Calculated properties

According to r2SCAN0, orthorhombic ordered Rb$_{2}$Mg$_{0.125}$Hg$_{0.875}$F$_{4}$ (Pmmm, orthorhombic) has a calculated density of 5.13 g/cm3 and an E$_{hull}$ (compound itself excluded from the hull) of 8 meV/atom.